Computed values

- Mg2Pd8In (C2/m, #12): r²SCAN ΔEf -0.50 eV atom⁻¹
- BaZnGa3 (I-4m2, #119): r²SCAN ΔEf -0.46 eV atom⁻¹